3C-silicon carbide [F-43m], vanadium-for-silicon substitution, +1 charge state, 1 × 10²⁰ defects per cm³, excluding phonon scattering by free carriers; r²SCAN + T-matrix and Boltzmann transport (remark: this method missed its lab check on dopants that give free carriers); average mass-only phonon-defect scattering rate at 2 THz: 0.047 ns⁻¹; average mass-only phonon-defect scattering rate at 3 THz: 0.28 ns⁻¹; average mass-only phonon-defect scattering rate at 4 THz: 1.1 ns⁻¹; average mass-only phonon-defect scattering rate at 6 THz: 12 ns⁻¹; average mass-only phonon-defect scattering rate at 8 THz: 73 ns⁻¹; average mass-only phonon-defect scattering rate at 12 THz: 36 ns⁻¹